{"formula": "Zn0.625Cd0.25Mg0.125S0.125Se0.8125Te0.0625/Hg0.25Zn0.375Mg0.375S0.0625Se0.9375 on InP(001)", "xc": "HSE06 with spin–orbit coupling", "conduction-band offset (Hg₀.₂₅Zn₀.₃₇₅Mg₀.₃₇₅S₀.₀₆₂₅Se₀.₉₃₇₅ minus Zn₀.₆₂₅Cd₀.₂₅Mg₀.₁₂₅S₀.₁₂₅Se₀.₈₁₂₅Te₀.₀₆₂₅) [eV]": -0.246, "valence-band offset (Zn₀.₆₂₅Cd₀.₂₅Mg₀.₁₂₅S₀.₁₂₅Se₀.₈₁₂₅Te₀.₀₆₂₅ minus Hg₀.₂₅Zn₀.₃₇₅Mg₀.₃₇₅S₀.₀₆₂₅Se₀.₉₃₇₅) [eV]": 0.137, "computed bandgap of Zn₀.₆₂₅Cd₀.₂₅Mg₀.₁₂₅S₀.₁₂₅Se₀.₈₁₂₅Te₀.₀₆₂₅ [eV]": 1.944, "computed bandgap of Hg₀.₂₅Zn₀.₃₇₅Mg₀.₃₇₅S₀.₀₆₂₅Se₀.₉₃₇₅ [eV]": 1.834}
{"formula": "largely disordered La₃Ru gate electrode on ZrO₂, interfacial oxygen 2 nm⁻²", "xc": "r²SCAN", "remark": "a learned potential made the glass", "workfunction of the detached gate metal [eV]": 2.718, "unrelaxed work of adhesion [J m-2]": 4.545}
{"formula": "LaPd₅ contact to Cd₂SeTe (001)", "xc": "r2SCAN with HSE06 band edges", "remark": "this method failed its lab check", "ΦBn [eV]": -0.22, "ΦBp [eV]": 1.32}
{"formula": "Pm3̄m FeRh (110)/P6₃/mmc Al₅C₃N (0001) interface", "xc": "r2SCAN+rVV10 with HSE06 band edges", "remark": "this method failed a lab check: a barrier's change between two metals on one substrate", "ΦBn [eV]": 0.91, "ΦBp [eV]": 1.39}
{"formula": "Pm-3m ScPt3(100) on P21/c ZnAs2(100)", "xc": "r2SCAN+rVV10 with HSE06 band edges", "remark": "this method failed a lab check: a barrier's change between two metals on one substrate", "ΦBn [eV]": 0.51, "ΦBp [eV]": 0.37}
{"formula": "FeAl contact to AlP (110)", "xc": "r2SCAN with HSE06 band edges", "remark": "this method failed a lab check: a barrier's change between two contacts on one III–V crystal; this method failed a lab check: a barrier's change between two nitrides or other such compounds on Si or Ge", "ΦBn [eV]": 0.48, "ΦBp [eV]": 1.78}
{"formula": "Pnma YF₃ (010) on P4₂/mnm IrO₂ (100)", "xc": "r2SCAN+rVV10", "remark": "this method missed its lab check", "film-normal component of the film material's bulk static dielectric tensor": 8.93, "surface-normal component of the film material's bulk electronic dielectric tensor": 2.59}
{"formula": "R32 Ni₃Se₂ (101̄1) on P6₃/mmc BN (0001)", "xc": "r2SCAN+rVV10", "remark": "this method failed a lab check: work of separation", "work of separation (WoS) [J m-2]": 0.36}